| Formula | Space group | System | Theory | Remark | Result |
|---|---|---|---|---|---|
| Hg2Cu3 | C2/m | - | GGA-PBEsol | - | lowest Γ-point phonon frequency excluding acoustic modes (imaginary reported as negative) 52.49 1/cm |
| rhombohedral AlLiS2 | R-3m, no. 166 | - | RPA@r2SCAN | - | E_f -1.56 eV/atom |
| tetragonal AgPt2Hf | I4/mmm, no. 139 | - | LAK | - | E_f -0.78 eV/atom |
| tetragonal SnPtMg2 | P4/mmm, no. 123 | - | vdW-DF3-opt2 | doubtful | mean magnitude of the group velocity on the Fermi surface 8.076 10⁵ m/s |
| trigonal CrTaC | P3m1, no. 156 | -0.75% equibiaxial strain in (11-20) | r²SCAN | - | lattice strain Δd/d0 of the (11-20) planes 0.419 % |
| LuMgNO | P4/mmm | - | HSE | - | E_f -2.21 eV/atom |
| rhombohedral Zn5Co | R32, no. 155 | - | r²SCAN | - | density of states N(E) averaged over approximately EF ± 0.2 eV 0.412 states/eV per atom |
| monoclinic BiSbV2O8 | P2, no. 3 | (100) in-plane biaxial strain of +4.5%, no out-of-plane cell relaxation | r²SCAN | without LO-TO splitting | highest optical phonon frequency at Γ 903 1/cm |
| trigonal HgCdTe2 | P3m1, no. 156 | - | rev-vdW-DF2 | - | E_f -0.23 eV/atom |
| tetragonal RhV4 | I4/m, no. 87 | - | GGA-PBEsol | - | density of states N(E) averaged over approximately EF ± 0.2 eV 0.734 states/eV per atom; shear modulus (VRH average) 90.79 GPa; isotropic Young's modulus in the Voigt–Reuss–Hill (VRH) scheme 240.2 GPa; C11 352.8 GPa; C12 178.4 GPa; C13 155.2 GPa |
| monoclinic ZnCd2SeSTe | C2, no. 5 | - | GGA-PBEsol | - | cell volume per atom 26.8 A^3/atom |
| cubic PdOsP | F-43m, no. 216 | - | GGA-PBEsol | - | cell volume per atom 14.3 A^3/atom |
| trigonal SnHfS2Se2 | P-3m1, no. 164 | (0001) in-plane biaxial strain of -1.5%, no out-of-plane cell relaxation | rev-vdW-DF2 | - | energy difference ΔE with respect to the unstrained lattice 5.171 meV atom⁻¹; average in-plane normal stress (+ tensile, − compressive) -2.171 GPa |
| rhombohedral Pb2S3 | R-3m, no. 166 | in the unit cell of Sn2S3 | DFT-LDA | - | lowest Γ-point phonon frequency excluding acoustic modes (imaginary reported as negative) 49.39 1/cm |
| IrPt2Pd | P4/mmm | on the lattice of CoPt2Pd | r2SCAN+rVV10 | doubtful | density of states N(E) averaged over approximately EF ± 0.2 eV 1.541 states/eV per atom |
| tetragonal Ga2Fe2La | I4/mmm, no. 139 | - | optPBE-vdW | - | E_f -0.26 eV/atom |